* tetragonal TiHfCN (space group P4mm): optB88-vdW ΔHf -1.6 eV/atom
* orthorhombic ordered PtGe₀.₅Si₀.₅ (space group Pmn2₁): DFT-PBE (remark: doubtful: it includes the strain energy of another functional's geometry) ΔHf -0.6 eV/atom
* Cu2Ti3TeP6O24 (space group R3): DFT-r2SCAN ΔHf -2.3 eV/atom
* In4SeS3 (space group Pm): DFT-PBEsol ΔHf -0.5 eV/atom
* rhombohedral ScGeBiTe₄ (space group R3m): rev-vdW-DF2 ΔHf -0.5 eV/atom
* Cs3As2I9 (space group P-3m1): DFT-PBE ΔHf -1.0 eV/atom
* monoclinic Na₄BaSrCd₂Sb₄ (space group Pm): DFT-PBEsol ΔHf -0.6 eV/atom
* monoclinic InScTe₃ (space group Cm), sheet, 1 layer: SevenNet-l3i5+D3(BJ) (machine-learned potential) ΔHf -0.6 eV/atom
* trigonal Na₃Sc₃Ag₆AsP₅ (space group P3): PET-MAD-S 1.6 (machine-learned potential) ΔHf -0.6 eV/atom
* cubic nickel diarsenide (space group Fm-3m): DFT (LDA) ΔHf -0.1 eV/atom
* Be2BrCl3 (space group Cm): PET-OMAD-S+D3(BJ) (machine-learned potential) ΔHf -1.4 eV/atom
* rhombohedral GeBiSbTe₄ (space group R3m), sheet, 1 layer: DFT (LDA) ΔHf -0.1 eV/atom
* HfTiGe2Si2 (space group C2): DFT-PBE ΔHf -0.4 eV/atom
* orthorhombic Ag₃Cu₃Sn₂ (space group Pmm2): r²SCAN+rVV10 (remark: doubtful: it includes the strain energy of another functional's geometry) ΔHf 0.1 eV/atom
* hexagonal K₃B₂Ta₃O₁₂ (space group P-62m): SevenNet-l3i5+D3(BJ) (machine-learned potential) ΔHf -2.7 eV/atom
* Cs2HfF6 (space group P-3m1): DFT-PBEsol (remark: doubtful: it includes the strain energy of another functional's geometry) ΔHf -3.4 eV/atom
* SnSTe (space group P3m1), sheet, 1 layer: PET-OMat-S (machine-learned potential) (remark: doubtful: it includes the strain energy of another functional's geometry) ΔHf -0.2 eV/atom
* orthorhombic Zr₃WRu₂Si₃ (space group Amm2): DFT-PBE (remark: doubtful: it includes the strain energy of another functional's geometry) ΔHf -0.8 eV/atom
* rhombohedral Ta₂Ag₃W₃ (space group R-3m): PET-OMat-S (machine-learned potential) ΔHf 0.7 eV/atom
* trigonal ordered Ge₀.₆₂₅Si₀.₃₇₅ (space group P3m1): SevenNet-0 (machine-learned potential) ΔHf 0.0 eV/atom
* InS (space group P63/mmc), sheet, 1 layer: SevenNet-l3i5 (machine-learned potential) (remark: doubtful: it includes the strain energy of another functional's geometry) ΔHf -0.5 eV/atom
* orthorhombic Ti₄CoAl₇ (space group Pmmm): DFT-PBE (remark: not the ground state) ΔHf -0.4 eV/atom
* orthorhombic lithium selenoindate (space group Pna2₁): SCAN (remark: doubtful: it includes the strain energy of another functional's geometry) ΔHf -1.0 eV/atom
* Li18Si5Ge3 (space group P3m1): PW91 ΔHf -0.3 eV/atom
* triclinic SnGeSi₂O₈ (space group P1): rSCAN ΔHf -2.3 eV/atom
* monoclinic ordered Sn₀.₂₅Ge₀.₇₅ (space group C2/m): DFT-PBEsol ΔHf 0.1 eV/atom
* In3As2Sb (space group P3m1): PET-OMAD-S (machine-learned potential) ΔHf -0.1 eV/atom
* monoclinic WAsI (space group Pm): r²SCAN+D3(BJ) ΔHf 0.2 eV/atom
* orthorhombic TaWS₄ (space group Pmma), sheet, 1 layer: PET-OMAD-S (machine-learned potential) (remark: doubtful: it includes the strain energy of another functional's geometry) ΔHf -1.0 eV/atom
* trigonal K₂PtSi₂ (space group P-3m1): revPBE (remark: doubtful: it includes the strain energy of another functional's geometry) ΔHf 0.0 eV/atom
* trigonal ordered Ga₀.₅Al₀.₅N (space group P3m1): DFT-PBE (remark: doubtful: it includes the strain energy of another functional's geometry) ΔHf -0.8 eV/atom
* monoclinic YScN₂ (space group C2/m): DFT-PBEsol ΔHf -1.9 eV/atom